[r2SCAN meta-GGA] TiNb₃N₄ in #221: bulk modulus B = 318 GPa
[r2SCAN meta-GGA] LaRhGeO in P4/nmm: bulk modulus B = 94 GPa
[r2SCAN meta-GGA] η-Nb₃Ni₂Si: bulk modulus B = 199 GPa
[r2SCAN meta-GGA] LaFe₁₀Ga₃C in #42: bulk modulus B = 132 GPa